| compound | system | functional | remark | fraction of free carriers localised on layer 1 from the bottom at a hole concentration of 3×10¹³ cm⁻² | fraction of free carriers localised on layer 2 from the bottom at a hole concentration of 3×10¹³ cm⁻² | fraction of free carriers localised on layer 3 from the bottom at a hole concentration of 3×10¹³ cm⁻² | fraction of free carriers localised on layer 4 from the bottom at a hole concentration of 3×10¹³ cm⁻² | fraction of free carriers localised on layer 1 from the bottom at a hole concentration of 1×10¹³ cm⁻² | fraction of free carriers localised on layer 2 from the bottom at a hole concentration of 1×10¹³ cm⁻² |
|---|---|---|---|---|---|---|---|---|---|
| a 4-layer stack of MoSe2 in AbA BcB AbA BcB stacking | sites lettered from the bottom, anions in capitals, doped by two symmetric gates, carriers at 300 K, atoms held fixed | r2SCAN+rVV10 | not checked against measurements | 0.18 | 0.33 | 0.29 | 0.20 | 0.12 | 0.40 |